First-principles data

MgCuZn11 in C2/m by r2SCAN meta-GGA → formation energy from the elements 0.0 eV atom⁻¹
Sn$_4$Mg$_4$La$_3$ in #71 by r2SCAN meta-GGA → formation energy from the elements -0.6 eV atom⁻¹
Sn$_2$InMg$_9$ in #123 by r2SCAN meta-GGA → formation energy from the elements -0.1 eV atom⁻¹
IrRh$_5$Zr$_6$ in #71 by r2SCAN meta-GGA → formation energy from the elements -0.8 eV atom⁻¹
Cs4OsO6 in R-3c by r2SCAN meta-GGA → formation energy from the elements -1.5 eV atom⁻¹
Pb$_3$SrS$_4$ in #65 by r2SCAN+rVV10 → formation energy from the elements -1.1 eV atom⁻¹
BiMg$_2$Rb$_2$Sb in #99 by r2SCAN+rVV10 → formation energy from the elements -0.7 eV atom⁻¹
O in Fmmm by r2SCAN+rVV10 → formation energy from the elements -0.1 eV atom⁻¹
C12H10Na2O6P2 in C2/c by r2SCAN+rVV10 → formation energy from the elements -0.7 eV atom⁻¹
Al$_4$MgLa$_5$ in #123 by r2SCAN meta-GGA → formation energy from the elements -0.3 eV atom⁻¹
GaMoMn$_2$ in #123 by r2SCAN meta-GGA → formation energy from the elements -0.1 eV atom⁻¹
KHgInCl6 in P-31c by r2SCAN+rVV10 → formation energy from the elements -1.4 eV atom⁻¹
K$_2$RbCs$_3$H$_6$ in #12 by r2SCAN+rVV10 → formation energy from the elements -0.3 eV atom⁻¹
CsZnPuSe3 in Cmcm by r2SCAN+rVV10 → formation energy from the elements -1.5 eV atom⁻¹
Fe$_2$Cr in #164 by r2SCAN meta-GGA → formation energy from the elements 0.2 eV atom⁻¹
Pd6BeSb2 in P-62m by r2SCAN meta-GGA → formation energy from the elements -0.5 eV atom⁻¹